Calculated properties

LiNaCO3 (P1, #1), (0 1 0) facet, terminated by Na over Na and O and, on the other side, terminated by Li over Li and O
functional: r²SCAN
average surface formation energy: 0.59 J m-2
occupied surface-state level above the bulk VBM: 0.46 eV
azimuthally averaged mean surface stress (tensile > 0): 0.5 N/m

W2CrTe2Se4 (Pc, #7), (1 0 0) facet, terminated by Se over W, Se and Se and, on the other side, terminated by Te over Cr
functional: r2SCAN+rVV10
average surface formation energy: 0.19 J m-2
cleavage energy: 24.2 meV/Å^2
azimuthally averaged mean surface stress (tensile > 0): 0.0 N/m